| formula | symmetry | case | functional | result |
|---|---|---|---|---|
| monoclinic Ga8Al4As2BiSb9 | No. 8 | pair in the far arrangement | HSE06 hybrid DFT | computed occupied-unoccupied gap 0.126 eV |
| tetragonal PdZr2S4 | No. 141 | neutral zirconium on the palladium site, supercell size: 28 atoms | HISS | computed occupied-unoccupied gap 0.000 eV |
| stannite CdCu2GeTe4 | - | gold at the copper position, 6.25% Au doping | DFT (PBEsol) | computed occupied-unoccupied gap 0.000 eV |
| tetragonal OsRbCsO4 | No. 82 | - | DFT (PBEsol) | computed occupied-unoccupied gap 1.397 eV |
| tavorite-type LiPVO4F | - | - | HSE06 hybrid DFT | computed occupied-unoccupied gap 3.097 eV; maximum local spin moment 1.667 μB |
| ZnTe | F-43m | Ti substituting for Zn, 1 in 16 | DFT (PBEsol) | computed occupied-unoccupied gap 0.220 eV |
| monoclinic In3NP2 | No. 8 | carbon at the nitrogen position (site 2 of 2), 1/6 substitution | HSE06 hybrid DFT | computed occupied-unoccupied gap 0.000 eV |
| monoclinic sodium orthothioborate | No. 15 | arsenic at the sulfur position (site 2 of 2), 1/12 substitution | DFT (PBEsol) | computed occupied-unoccupied gap 0.319 eV |